Simulation summary

cassiterite (SnO₂), pair made of a Ta atom occupying a Sn lattice site and the Sn vacancy, charge -3, atom: Ta with 6 O at 1.83 to 2.15 Å, part of the defect by PBEsol ΔSCF on r²SCAN geometries (remark: such values missed their lab check, which had only other elements; the frozen core may make Ta's shifts 10 to 20% too large) -> Ta 4f XPS chemical shift vs. Ta on the Sn site (q = +1) -2.11 eV